Computed values

Task: estimate the RPBE on r2SCAN+rVV10 geometries result for one Mn atom on free-standing monolayer h-BN with a 21.8° tilt boundary of pentagons and heptagons, with B-B bonds (remark: the same calculation in r2SCAN+rVV10 missed its lab check).
Answer: E_bind at the most favourable binding site, free-atom reference, positive when bound 0.02 eV, energy of the transition state for crossing the sheet, with the free atom as zero 1.93 eV, energy at the global minimum site vs. adatom on the pristine sheet -0.09 eV and energy at the top of the pass-through path measured from the adatom state on the pristine monolayer 1.86 eV

Task: estimate the ωB97M-V//r2SCAN+rVV10 result for SF6 adsorbed on silanol-terminated α-quartz SiO2(0001), 9.7 geminal Si–OH nm⁻² (undissociated, 0.70 molecules/nm²) (remark: the same calculation in r2SCAN+rVV10 missed its lab check).
Answer: electronic adsorption energy ΔE_ads, exothermic negative -0.27 eV

Q: What does RPBE//rev-vdW-DF2 give for Al(C2H5)3 adsorbed on Al-terminated RuAl(100) precovered with 1.9 tmm per nm² (1.07 nm² cell, tmm: trimethylenemethane) (remark: the same calculation in rev-vdW-DF2 missed its lab check on clean surfaces)?
A: The adsorbate binding energy (negative = attractive) is 0.34 eV and the change in adsorption energy relative to the clean surface (positive = weaker binding) is 0.64 eV.

Q: What does rev-vdW-DF2 give for acetylacetonate release AlH2(acac)* → AlH2* + acac* on ruthenium (0001) (acac: acetylacetonate) (remark: this method puts whole depositions too far uphill)?
A: The ΔE of reaction with adsorbates at infinite separation is 1.03 eV.